Simulation summary

| Formula | Theory | Minimum bond length from adsorbed-species nitrogen to surface molybdenum [angstrom] | Minimum bond length from adsorbed-species boron to surface molybdenum [angstrom] | Intra-adsorbate N–B bond length [angstrom] |
|---|---|---|---|---|
| NBN adsorbed on Mo(321) | rev-vdW-DF2 | 2.04 | 2.36 | 1.39 |